DFT results

Within DFT (PBEsol), neptunium arsenide (NpAs) in Fm-3m is found to have a magnetization M of 1.88 μ_B/atom.